Calculated properties

With HSEsol, we obtain for ZnWO4 (space group P2/c) a calculated VBM–CBM gap of 4.48 eV.
With HSE06 hybrid DFT, we obtain for CsZn4P3 (space group P4/mmm) a calculated VBM–CBM gap of 0.89 eV.
Calculations on Hg2BeTe3 (space group Cmc21) with SCAN yield a calculated VBM–CBM gap of 0.52 eV.
Calculations on CaCuVO4(OH) (space group P212121) with HSE06 hybrid DFT yield a calculated VBM–CBM gap of 3.66 eV.
Calculations on Zn3As2 (space group P42/nmc) with HSE06 hybrid DFT yield a calculated VBM–CBM gap of 0.61 eV. As measured, Zn3As2 (α) has a band gap of 0.93 eV (298 K).
With HSE06 hybrid DFT, we obtain for cubic ZrO2 (space group Fm-3m) a calculated VBM–CBM gap of 5.00 eV. Measurements on it find a band gap of 5.8 eV (cubic fluorite, indirect).
Calculations on Ba7CdAs16S32 (space group P1) with HSEsol yield a calculated VBM–CBM gap of 2.27 eV.
Calculations on BaNi2Si2 (space group Cmcm) with r2SCAN meta-GGA yield a calculated VBM–CBM gap of 0.00 eV.